First-principles data

According to PBEsol on r2SCAN geometries, Rh hopping between interstitial positions in WSi2 (I4/mmm) (remark: not checked against measurements) has an Em in the (001) plane of 3.49 eV and an upper bound on the 3D migration barrier of 3.78 eV.